With r²SCAN, we obtain for Sr3CaAu2Zn6 (No. 6) a theoretical band gap of 0.00 eV.
Calculations on the ordered Hg0.5Zn0.5Te (100) surface (No. 33) (3.8 Å film) with HISS yield a theoretical band gap of 2.48 eV.
Calculations on CoAgAl2 (No. 67) with PBEsol+DMFT yield a theoretical band gap of 0.00 eV.
With HSE, we obtain for GaIn5P3Sb3 (Pmm2) a theoretical band gap of 0.29 eV.